{"formula": "clean Co(0001)", "case": "reaction [C5H7O2]* + HfCl4 → Cl* + [C5H7O2]HfCl3* at a full inhibitor layer of acetylacetone (enol) (bound by Hacac → C5H7O2* + ½ H2; 2.7 per nm²), less one molecule per cell,, surface cell area 1.47 nm², p = 10 Pa", "xc": "transition-state theory on optB88-vdW//r2SCAN+rVV10", "remark": "not checked against measurements; a higher saddle may lie on the way; from a constrained structure, not a true saddle; with estimated vibrations", "log10 of the forward turnover frequency in s⁻¹ at 250 °C, neglecting the reverse reaction": 4.1}
{"formula": "reaction star-C4* → CCC* + C* on Al/Ir-terminated IrAl(110)", "case": "star-C4: three bare carbon atoms around a fourth", "xc": "optB88-vdW//rev-vdW-DF2", "remark": "the same calculation in rev-vdW-DF2 missed its lab check", "forward barrier E_a,fwd, referenced to the adsorbed reactant [eV]": 0.71}
{"formula": "(OH + H)/Ge(100)-(2×1) with one pair on every dimer and all pairs oriented alike along the row", "case": "band of the antisymmetric C-H stretch of CH2 bonded to C and N (2 modes per cell) at the reacting site after the step O-H* + Hf(NEtMe)4 → O-Hf(NEtMe)3* + HNEtMe, computational cell 1.3 nm² in area", "xc": "r2SCAN+rVV10", "remark": "not checked against measurements; this method's intensities are noisy on Si and Ge, and weak ones by twofold or more; the product may have lower forms", "infrared intensity I_⊥ (per cell, field perpendicular to the surface plane) [km/mol]": 23}
{"formula": "the third transition state in the aqueous cleavage of the Si-N bond of Si(NHSiH3)(OSiH3)(OH)-NHSiH3 (a cluster model of silicon oxynitride) by HF2⁻", "case": "3 further explicit waters, etchant at 1 mol/L, associative path; at this point: Si-N breaks", "xc": "B3LYP-D4/C-PCM", "Si-N bond distance (bond to the leaving group) [Å]": 2.528, "imaginary frequency magnitude [cm⁻¹]": 131}